* NaSnS2 (No. 166): DFT-HSE06 density of states within about 0.2 eV of the Fermi level 0.474 states/eV per atom, mean Fermi velocity 3.857 10⁵ m/s
* Pd4AuSn (C2/m), -0.75% uniaxial strain along [001]: HSEsol density of states within about 0.2 eV of the Fermi level 0.295 states/eV per atom, energy relative to the unstrained cell 0.252 meV/atom, uniaxial stress, positive in tension -0.812 GPa